DFT results

cubic Ca4Pt [Pm-3m, no. 221] | DFT-r2SCAN | bare plasma frequency ωpl: 3.32 eV | √⟨v_F²⟩: 4.84 ×10⁵ m/s | ρλ: 23.5 ×10⁻¹⁶ Ω m²
La5PdTe4 [I4/mmm] | r2SCAN+rVV10 | bare plasma frequency ωpl: 2.65 eV | √⟨v_F²⟩: 3.48 ×10⁵ m/s | ρλ: 26.2 ×10⁻¹⁶ Ω m² | min. plasma freq.: 2.50 eV | highest plasma frequency ωp in any direction: 2.72 eV | resistivity–mean free path product along the best axis: 24.6 ×10⁻¹⁶ Ω m²
tetragonal Ba2Pd4AgGe3 [P-4m2, no. 115] | DFT-r2SCAN | bare plasma frequency ωpl: 4.09 eV | √⟨v_F²⟩: 5.21 ×10⁵ m/s | ρλ: 15.8 ×10⁻¹⁶ Ω m² | min. plasma freq.: 2.75 eV | highest plasma frequency ωp in any direction: 4.62 eV | resistivity–mean free path product along the best axis: 12.4 ×10⁻¹⁶ Ω m²
BaSr2Ir [Cm] | r2SCAN+rVV10 | bare plasma frequency ωpl: 2.03 eV | √⟨v_F²⟩: 3.67 ×10⁵ m/s | ρλ: 45.3 ×10⁻¹⁶ Ω m² | min. plasma freq.: 1.95 eV | highest plasma frequency ωp in any direction: 2.12 eV | resistivity–mean free path product along the best axis: 43.4 ×10⁻¹⁶ Ω m²
cubic Pd3TiSe4 [P-43m, no. 215] | r2SCAN+rVV10 | bare plasma frequency ωpl: 2.71 eV | √⟨v_F²⟩: 3.31 ×10⁵ m/s | ρλ: 23.8 ×10⁻¹⁶ Ω m²
tetragonal Zr2IrGa2 [P4/mbm, no. 127] | DFT-r2SCAN | bare plasma frequency ωpl: 3.15 eV | √⟨v_F²⟩: 3.47 ×10⁵ m/s | ρλ: 18.4 ×10⁻¹⁶ Ω m² | min. plasma freq.: 2.64 eV | highest plasma frequency ωp in any direction: 3.97 eV | resistivity–mean free path product along the best axis: 12.5 ×10⁻¹⁶ Ω m²
trigonal Zr2PdAu3Al2 [P3m1, no. 156] | DFT-r2SCAN | bare plasma frequency ωpl: 3.16 eV | √⟨v_F²⟩: 3.79 ×10⁵ m/s | ρλ: 20.4 ×10⁻¹⁶ Ω m² | min. plasma freq.: 2.02 eV | highest plasma frequency ωp in any direction: 3.59 eV | resistivity–mean free path product along the best axis: 16.7 ×10⁻¹⁶ Ω m²
monoclinic Ag7Zn2Al3 [P2/m, no. 10] | DFT-r2SCAN | bare plasma frequency ωpl: 6.24 eV | √⟨v_F²⟩: 9.48 ×10⁵ m/s | ρλ: 13.1 ×10⁻¹⁶ Ω m² | min. plasma freq.: 6.04 eV | highest plasma frequency ωp in any direction: 6.42 eV | resistivity–mean free path product along the best axis: 11.4 ×10⁻¹⁶ Ω m²